Computed values

| formula | system | functional | harmonic wavenumber (intensity-weighted mean) [cm-1] |
|---|---|---|---|
| (110) face of silicon with one hydrogen atom chemisorbed on each outermost atom | band of the Si-H stretch of SiH bonded to three Si (3 modes per cell) at the reacting site before the step Si-H* + SiMe3(NMe2) → Si-SiMe3* + HNMe2, slab model with a cell area of 1.3 nm² | DFT (PBEsol) | 2083 |